Simulation summary

compound  symmetry  system  theory  remark  volume per atom [Å³ per atom]
HfTaV₂Ge₂  P4mm, No. 99  -  hybrid DFT (HSE06)  -  15.7
IrPtNi2Si5  Imm2  -  DFT (r2SCAN)  -  14.1
W₂Ru₃Ni  Cm, No. 8  -2.4% biaxial strain in the (100) plane  PET-MAD-S 1.6 (machine-learned potential)  -  13.8
Ti₂CoPd₃Ge₃  Amm2, No. 38  -  hybrid DFT (HSE06)  doubtful  15.4
OsTlBr6  R-3m  +1.5% uniaxial strain along [11-20]  DFT (PBEsol)  -  29.8
In7GaSb5As3  P3m1  at 2 GPa  DFT (r2SCAN)  -  30.8
Sc4CGa2  I4/mmm  -  mBEEF  -  19.5
TaNb₂CN₂  P3̄m1, No. 164  -  DFT (r2SCAN)  -  10.9
Ti4TaAl5  P4/mmm  -1.6% biaxial strain in the (001) plane  MACE-MPA-0 (machine-learned potential)  -  16.0
TiNbZn₄  F4̄3m, No. 216  -  DFT (r2SCAN)  -  14.7
CsSrBi  P4/nmm, No. 129  at 1 GPa  hybrid DFT (HSE06)  -  47.7
CaLaAg₂Pb₂  P3̄m1, No. 164  -  DFT (PBEsol)  -  25.5